First-principles data

LAK predicts that FeCo₇ (Pmmm) has a near-Fermi-level density of states (DOS, window half-width ≈ 0.2 eV) of 0.547 states/eV per atom, a spin polarization ratio near the Fermi energy of -58.97 % and a max. atomic spin moment ms of 2.940 μB.
PBEsol predicts that Mo₃Ru₃Ga₂ (R3m) (biaxial ε∥ = +2%, (0001) plane) has a near-Fermi-level density of states (DOS, window half-width ≈ 0.2 eV) of 0.478 states/eV per atom, a total energy per atom referenced to zero strain of 13.72 meV atom⁻¹ and an average in-plane stress (σxx + σyy)/2 (tensile > 0) of 7.542 GPa.
HSE06 predicts that W₂SnSe₄Te₂ (P3m1) has a near-Fermi-level density of states (DOS, window half-width ≈ 0.2 eV) of 0.208 states/eV per atom.
LDA predicts that Lu₅Cu₄Al (P4/mmm) has a near-Fermi-level density of states (DOS, window half-width ≈ 0.2 eV) of 0.593 states/eV per atom.
optB86b-vdW gives Mg₃Pd₄Hg₂ (P-3m1) a near-Fermi-level density of states (DOS, window half-width ≈ 0.2 eV) of 0.354 states/eV per atom.
r2SCAN predicts that Au₂CuSn₄ (C2/m) (under 1.5 GPa pressure) has a near-Fermi-level density of states (DOS, window half-width ≈ 0.2 eV) of 0.312 states/eV per atom.
PBEsol predicts that PbTi₂RuO₆ (Fm-3m) (under 8 GPa pressure) has a near-Fermi-level density of states (DOS, window half-width ≈ 0.2 eV) of 0.366 states/eV per atom, a spin polarization ratio near the Fermi energy of -100 % and a max. atomic spin moment ms of 3.165 μB.
MS1 gives HfV3 (P4/nmm) a near-Fermi-level density of states (DOS, window half-width ≈ 0.2 eV) of 1.508 states/eV per atom.
HSE06 gives Hf₅Ir₄Co (P4/mmm) (remark: not the ground state) a near-Fermi-level density of states (DOS, window half-width ≈ 0.2 eV) of 0.465 states/eV per atom, a spin polarization ratio near the Fermi energy of 4.87 % and a max. atomic spin moment ms of 1.892 μB.
HSE06 predicts that InPbTe₂ (P4/mmm) has a near-Fermi-level density of states (DOS, window half-width ≈ 0.2 eV) of 0.315 states/eV per atom.
HSE06 gives InAl₃N₂As₂ (R3m) a near-Fermi-level density of states (DOS, window half-width ≈ 0.2 eV) of 0.043 states/eV per atom.
PBEsol predicts that LaAg₂Cd₂ (I4/mmm) (in the LaAg₂Sn₂ lattice) has a near-Fermi-level density of states (DOS, window half-width ≈ 0.2 eV) of 0.751 states/eV per atom.